Calculated properties

We ran ωB97X-D3(BJ) on the gas-phase abstraction Rh(EtCp)(CO)2 + O → Rh(cyclo[C(CH2CH2)CHCHCHCH])(CO)2 + OH and found that its ΔS of reaction at 1 bar and 298 K is 32.3 J/(mol K) and its ΔZPE of reaction is -17.9 kJ mol⁻¹.
We ran ωB97X-D3(BJ) on the gas-phase insertion B(CH3)3 + SiCl2 → CH3B(CH3)SiCl2CH3 and found that its ΔS of reaction at 1 bar and 298 K is -154.7 J/(mol K) and its ΔZPE of reaction is 6.1 kJ mol⁻¹.
When the vapor-phase ligand metathesis of NbHF₄ with AlH₃ giving NbH₂F₃ and AlH₂F is calculated with ωB97X-D3(BJ), the ΔS of reaction at 1 bar and 298 K is 13.8 J/(mol K) and the ΔZPE of reaction is 4.9 kJ mol⁻¹.
When the gas-phase reaction Al(CH3CH(CH3)O)(CH3)2 + SiCl(OSiH3)3 → Al(CH3CH(CH3)O)(CH3)Cl + Si(CH3)(OSiH3)3 (second reactant: a molecular model of a chloride; surface modeled: silica) is calculated with ωB97X-D3(BJ) (remark: the pair has a much lower bound form, so the molecule may stay on the site instead), the ΔS of reaction at 1 bar and 298 K is -38.4 J/(mol K) and the ΔZPE of reaction is 6.2 kJ mol⁻¹.
We ran ωB97X-D3(BJ) on the vapor-phase conversion of GeH₄ and CF₃ into GeH₃ and CHF₃ by an abstraction mechanism and found that its ΔS of reaction at 1 bar and 298 K is 7.5 J/(mol K) and its ΔZPE of reaction is 9.3 kJ mol⁻¹.